DFT-PBEsol predicts that the zirconium iron nitride Zr₃FeN [Cmcm] has a N(E) within ~0.4 eV of EF of 0.795 states/eV per atom.